We ran ωB97M-V//ωB97X-D3(BJ) on the gas-phase dissociation guan⁻ → (CH3)2CHNC(N(CH3)2)NC(CH3)2⁻ + H (parent molecule: the neutral radical of the N,N'-diisopropyl-2-dimethylamidoguanidinato ligand) (remark: not checked against measurements) and found that its dissociation energy at 0 K is 3.48 eV. We ran ωB97M-V//ωB97X-D3(BJ) on removal of a neutral OAc fragment from Rh(NH$_{2}$)(OAc)$_{2}$⁺ in vacuum to leave Rh(NH$_{2}$)(OAc)⁺ (remark: not checked against measurements) and found that its dissociation energy at 0 K is 3.24 eV. When the gas-phase dissociation InMeI2⁺ → InI2⁺ + CH3 is calculated with ωB97M-V//ωB97X-D3(BJ) (remark: not checked against measurements), the dissociation energy at 0 K is 1.10 eV. When the dissociation of gaseous CCl$_{2}$Br⁺ into CClBr and Cl⁺ is calculated with ωB97M-V//ωB97X-D3(BJ) (remark: not checked against measurements), the dissociation energy at 0 K is 7.99 eV. When the gas-phase dissociation PHF2⁺ → PHF + F⁺ is calculated with ωB97M-V//ωB97X-D3(BJ) (remark: not checked against measurements), the dissociation energy at 0 K is 12.32 eV. When the gas-phase dissociation TiCpF2⁺ → TiF2⁺ + Cp is calculated with ωB97M-V//ωB97X-D3(BJ) (remark: not checked against measurements), the dissociation energy at 0 K is 4.12 eV. We ran ωB97M-V//ωB97X-D3(BJ) on the gas-phase dissociation VO(OH)3⁻ → VO(OH)2 + OH⁻ (remark: not checked against measurements; unsure, as CCSD(T) disagrees) and found that its dissociation energy at 0 K is 3.83 eV. We ran ωB97M-V//ωB97X-D3(BJ) on the gas-phase dissociation GeF(OH)⁺ → Ge(OH)⁺ + F (remark: not checked against measurements) and found that its dissociation energy at 0 K is 1.85 eV. When the gas-phase dissociation InMe2(iPr)⁺ → InMe2 + iPr⁺ is calculated with ωB97M-V//ωB97X-D3(BJ) (remark: not checked against measurements), the dissociation energy at 0 K is 2.28 eV. When the unimolecular decomposition of the free AlFBr$_{2}$ cation to F + AlBr$_{2}$⁺ is calculated with ωB97M-V//ωB97X-D3(BJ) (remark: not checked against measurements), the dissociation energy at 0 K is 3.27 eV. We ran ωB97M-V//ωB97X-D3(BJ) on the dissociation of gaseous SeCl(NH$_{2}$)⁺ into Se(NH$_{2}$) and Cl⁺ (remark: not checked against measurements) and found that its dissociation energy at 0 K is 6.84 eV. When the gas-phase dissociation FeCp(SiH3)(CO)2⁻ → Fe(SiH3)(CO)2 + Cp⁻ is calculated with ωB97M-V//ωB97X-D3(BJ) (remark: not checked against measurements; the double hybrid and the other functionals disagree; a ground state's spin is unsure), the dissociation energy at 0 K is 2.90 eV.